DFT results

Cu<sub>2</sub>Ag<sub>5</sub>In<sub>3</sub> [Pm], +3% biaxial strain in the (001) plane
functional: DFT-LDA
electronic density of states near the Fermi level (within about 0.2 eV): 0.331 states/eV per atom

Pb2TiReO6 [Fm-3m, #225], cell parameters taken from Ca2TiReO6
functional: GGA-PBE
remark: doubtful
electronic density of states near the Fermi level (within about 0.2 eV): 0.420 states/eV per atom

ordered CoGa<sub>0.5</sub>Al<sub>0.5</sub> [P4/mmm]
functional: r²SCAN
electronic density of states near the Fermi level (within about 0.2 eV): 0.461 states/eV per atom
average v<sub>F</sub>: 2.530 10⁵ m/s

bcc nickel, at 2.5 GPa
functional: GGA-PBEsol
electronic density of states near the Fermi level (within about 0.2 eV): 1.812 states/eV per atom
average v<sub>F</sub>: 2.938 10⁵ m/s

FePtNi2 [F-43m]
functional: GGA-PBE
remark: doubtful: a missing or small moment may come from starting with too little spin, or none
electronic density of states near the Fermi level (within about 0.2 eV): 2.489 states/eV per atom
average v<sub>F</sub>: 1.492 10⁵ m/s

CaCu<sub>2</sub>Si<sub>2</sub> [I4/mmm]
functional: GGA-PBEsol
electronic density of states near the Fermi level (within about 0.2 eV): 0.302 states/eV per atom
intraband plasma frequency ω<sub>p</sub> (isotropic average): 5.923 eV
bare in-plane plasma frequency ω<sub>p</sub>,ab: 5.529 eV
c-axis Drude plasma frequency: 6.641 eV
direction-averaged ρλ: 11.95 10⁻¹⁶ Ω m²
ρλ perpendicular to the c-axis: 13.69 10⁻¹⁶ Ω m²

Cr<sub>3</sub>Mn<sub>3</sub>Ir<sub>2</sub> [P-6m2]
functional: DFT-LDA
electronic density of states near the Fermi level (within about 0.2 eV): 1.189 states/eV per atom

Pb4SiC3 [P3m1]
functional: DFT-LDA
electronic density of states near the Fermi level (within about 0.2 eV): 0.311 states/eV per atom

Fe<sub>2</sub>CoNi [Cmcm], on the lattice of Fe2CoPd
functional: GGA-PBEsol
electronic density of states near the Fermi level (within about 0.2 eV): 0.956 states/eV per atom
spin polarisation near the Fermi level: -67.99 %
highest spin moment of any atom: 2.824 μ_B

Si<sub>3</sub>C [R3m], -2% uniaxial strain along [0001]
functional: GGA-PBE
electronic density of states near the Fermi level (within about 0.2 eV): 0.170 states/eV per atom
average v<sub>F</sub>: 5.882 10⁵ m/s
σ<sub>uniaxial</sub> (tensile > 0): -5.277 GPa

MoVS<sub>4</sub> [P-6m2], +1% biaxial strain in the (0001) plane, other dimensions held
functional: r²SCAN
electronic density of states near the Fermi level (within about 0.2 eV): 0.133 states/eV per atom
spin polarisation near the Fermi level: -55.58 %
highest spin moment of any atom: 0.994 μ_B

InBP2 [P3m1]
functional: GGA-PBE
electronic density of states near the Fermi level (within about 0.2 eV): 0.096 states/eV per atom

SbTe [Fm-3m], started as rocksalt
functional: DFT-LDA
electronic density of states near the Fermi level (within about 0.2 eV): 0.640 states/eV per atom
energy difference ΔE with respect to the P-3m1 phase: 107.4 meV atom⁻¹

GaAlNAs [P3m1], -2.4% biaxial strain in the (0001) plane
functional: GGA-PBEsol
electronic density of states near the Fermi level (within about 0.2 eV): 0.166 states/eV per atom
energy difference ΔE with respect to the unstrained lattice: 12.38 meV atom⁻¹
direction-averaged in-plane stress σ<sub>ip</sub> (positive for tension): -4.878 GPa

ZnCo<sub>2</sub>Ge [Fm-3m], on the lattice of FeCo2Ge
functional: GGA-PBEsol
electronic density of states near the Fermi level (within about 0.2 eV): 0.644 states/eV per atom
average v<sub>F</sub>: 2.667 10⁵ m/s
spin polarisation near the Fermi level: 19.52 %
highest spin moment of any atom: 0.091 μ_B
intraband plasma frequency ω<sub>p</sub> (isotropic average): 4.272 eV
direction-averaged ρλ: 12.05 10⁻¹⁶ Ω m²

cubic tetranickel nitride
functional: GGA-PBE
electronic density of states near the Fermi level (within about 0.2 eV): 1.593 states/eV per atom
spin polarisation near the Fermi level: -49.02 %
highest spin moment of any atom: 0.671 μ_B

δ1-molybdenum mononitride, +2% uniaxial strain along [1-100]
functional: GGA-PBEsol
electronic density of states near the Fermi level (within about 0.2 eV): 0.541 states/eV per atom
average v<sub>F</sub>: 6.256 10⁵ m/s
energy difference ΔE with respect to the unstrained lattice: 6.518 meV atom⁻¹
σ<sub>uniaxial</sub> (tensile > 0): 10.47 GPa

ordered GaTe<sub>0.5</sub>S<sub>0.5</sub> [P4/mmm]
functional: LDA+SOC
remark: doubtful
electronic density of states near the Fermi level (within about 0.2 eV): 0.400 states/eV per atom
average v<sub>F</sub>: 6.510 10⁵ m/s

IrPd<sub>3</sub>GeSi<sub>3</sub> [Pm]
functional: GGA-PBEsol
electronic density of states near the Fermi level (within about 0.2 eV): 0.233 states/eV per atom

TaWS<sub>2</sub>Se<sub>2</sub> [P-6m2], +1.6% uniaxial strain along [11-20]
functional: r²SCAN
electronic density of states near the Fermi level (within about 0.2 eV): 0.409 states/eV per atom

SiTe<sub>3</sub>S [Cm]
functional: rev-vdW-DF2
electronic density of states near the Fermi level (within about 0.2 eV): 0.310 states/eV per atom

Zr<sub>2</sub>CB [P4/mmm]
functional: GGA-PBEsol
electronic density of states near the Fermi level (within about 0.2 eV): 0.352 states/eV per atom
average v<sub>F</sub>: 6.844 10⁵ m/s
Voigt–Reuss–Hill shear modulus: 126.1 GPa
aggregate Young's modulus Y (VRH): 312.5 GPa
elastic tensor component C<sub>11</sub>: 356.0 GPa
elastic tensor component C<sub>12</sub>: 155.1 GPa

Ru [Im-3m]
functional: DFT-LDA
electronic density of states near the Fermi level (within about 0.2 eV): 1.866 states/eV per atom
average v<sub>F</sub>: 3.896 10⁵ m/s

ThTc<sub>2</sub>Si<sub>2</sub> [I4/mmm], +0.8% biaxial strain in the (001) plane
functional: WC+SOC
electronic density of states near the Fermi level (within about 0.2 eV): 0.834 states/eV per atom

Pd<sub>4</sub>Co<sub>2</sub>Si<sub>3</sub> [Amm2], spins ferromagnetic
functional: r²SCAN
electronic density of states near the Fermi level (within about 0.2 eV): 0.406 states/eV per atom
spin polarisation near the Fermi level: -41.69 %
highest spin moment of any atom: 1.028 μ_B

TaTiSi<sub>2</sub> [Pmmm]
functional: DFT-LDA
electronic density of states near the Fermi level (within about 0.2 eV): 0.555 states/eV per atom
average v<sub>F</sub>: 4.943 10⁵ m/s

HfTa2NbC4 [Cm]
functional: GGA-PBEsol
electronic density of states near the Fermi level (within about 0.2 eV): 0.298 states/eV per atom

NbWSe<sub>4</sub> [Cm]
functional: GFN1-xTB (tight binding)
electronic density of states near the Fermi level (within about 0.2 eV): 0.641 states/eV per atom

ReMoO<sub>6</sub> [P4/mmm], +2% biaxial strain in the (001) plane
functional: GGA-PBEsol
electronic density of states near the Fermi level (within about 0.2 eV): 0.165 states/eV per atom
direction-averaged in-plane stress σ<sub>ip</sub> (positive for tension): 11.81 GPa

RuMoN [P4/nmm]
functional: GGA-PBEsol
electronic density of states near the Fermi level (within about 0.2 eV): 0.849 states/eV per atom
intraband plasma frequency ω<sub>p</sub> (isotropic average): 4.586 eV
bare in-plane plasma frequency ω<sub>p</sub>,ab: 5.313 eV
c-axis Drude plasma frequency: 2.575 eV
direction-averaged ρλ: 9.290 10⁻¹⁶ Ω m²
ρλ perpendicular to the c-axis: 7.018 10⁻¹⁶ Ω m²

MoGe<sub>3</sub> [Pm-3n]
functional: PBE+SOC
electronic density of states near the Fermi level (within about 0.2 eV): 0.548 states/eV per atom

ordered Mo<sub>0.5</sub>W<sub>0.5</sub>N [P4/mmm]
functional: DFT-LDA
electronic density of states near the Fermi level (within about 0.2 eV): 0.764 states/eV per atom
average v<sub>F</sub>: 5.264 10⁵ m/s